r2SCAN meta-GGA predicts that polar orthorhombic (Pca21) ZrO2 with Gd on 6.25% of the cation sites and compensating vacancies on 1.56% of the O sites ((111) film at +1% biaxial strain, one quasi-random Zr30Gd2O63 cell, single domain, axis 1 the long one and 3 along the polarization as counted from fluorite) (remark: not checked against measurements) has a piezoelectric constant e33 of -0.74 C/m², a piezoelectric constant e31 of -1.50 C/m², a piezoelectric constant e32 of -1.67 C/m², a piezoelectric constant e15 of -0.13 C/m² and a piezoelectric constant e24 of 0.85 C/m².

RPBE//r2SCAN+rVV10 predicts that the reaction GaI2* + F* + SiI4(g) → GaI3* + SiFI3(g) at a top Ga atom (originally bonded to 3 F and 2 O) on β-Ga$_2$O$_3$(010) slab with a fluorinated surface holding 11.6 F per nm² (cell area 1.37 nm²) (remark: not checked against measurements; a state may be metastable; the surface is metastable, as it has a lower form) has a reaction energy of the ligand's uptake of -1.42 eV.

r2SCAN+rVV10 + spin-orbit coupling gives Janus 2H MoSSe monolayer (no substrate) with substitutional P_S (remark: such values missed their lab check) a transition level above valence band (+1/0) of -0.33 eV, a transition level below conduction band (+1/0) of 1.93 eV, a transition level relative to the vacuum level (+1/0) of -6.15 eV, a transition level above valence band (0/-1) of 0.65 eV, a transition level below conduction band (0/-1) of 0.95 eV and a transition level relative to the vacuum level (0/-1) of -5.16 eV.

ωB97M-V//ωB97X-D3(BJ) gives gaseous TeCl3 (name: tellurium trichloride) an adiabatic electron affinity of 3.80 eV.

optB88-vdW//PBE0-D3(BJ) gives the gas-phase reaction TaCl3 → TaCl2 + Cl (remark: a ground state's spin is unsure) a reaction enthalpy at 298 K of 474.4 kJ/mol.

scalar-relativistic LDA gives an isolated pair of neutral Y and Bi atoms (lowest electronic state found, head-on collision, by centre-of-mass energy) (remark: not checked against measurements; lacks spin-orbit coupling, which matters here) a distance of closest approach (at 1 eV) of 2.091 Å, a distance of closest approach (at 3 eV) of 2.009 Å, a distance of closest approach (at 10 eV) of 1.827 Å, a distance of closest approach (at 30 eV) of 1.579 Å and a distance of closest approach (at 100 eV) of 1.269 Å.

r2SCAN+rVV10//rev-vdW-DF2 predicts that AlClI$_2$* dissociation to AlI$_2$* + Cl* on the RhAl(110) surface exposing both Al and Rh (remark: the same calculation in rev-vdW-DF2 missed its lab check; the saddle has no imaginary mode on a rigid slab) has an energy of the transition state relative to the gas-phase reactant of -2.72 eV.

r2SCAN + spin-orbit coupling gives the lutetium platinum silicide LuPt$_2$Si (Pnma) (r2SCAN-optimized geometry, lattice parameters a > b > c) a product ρλ of resistivity and mean free path (constant mean free path, along a) of 44.0 ×10⁻¹⁶ Ω m², a product ρλ of resistivity and mean free path (constant mean free path, along b) of 20.6 ×10⁻¹⁶ Ω m², a product ρλ of resistivity and mean free path (constant mean free path, along c) of 20.7 ×10⁻¹⁶ Ω m² and a product ρλ of resistivity and mean free path (constant mean free path, from the conductivity's mean over directions) of 25.1 ×10⁻¹⁶ Ω m².

HSE06-D3//r2SCAN+rVV10 predicts that Si(OEt)4 adsorbed on Si(100)-(2×1), with one F on each dimer atom (coverage 0.85 per nm², reacted: split into SiC6H15O3F (with F from the surface, unbound) and C2H5O (on Si), 1 Si-O bond opened) (remark: not checked against measurements; other products may be lower) has a reactive adsorption energy from the gas (negative if exothermic) of -1.03 eV.

r2SCAN with semicore states gives an O atom (bonded to 3 Ga at 1.78 to 1.92 Å) in glassy InGaZnO$_4$ (no defects, quench #3) (remark: such values missed their lab check; a learned potential made the glass) a quadrupole coupling C_Q of ¹⁷O of 5.04 MHz.

HSE06 hybrid DFT predicts that silicon-site aluminum (AlSi) in β-silicon nitride (P6$_3$/m) (remark: not checked against measurements) has a highest stable charge of 0.00 e and a lowest stable charge of -1 e.

rev-vdW-DF2 gives C6H6 adsorbed on Ru(0001) (remark: this method missed its lab check) an adsorption energy (negative if bound) of -2.45 eV and a formation energy (against CH4(g) and H2(g)) of 3.92 eV.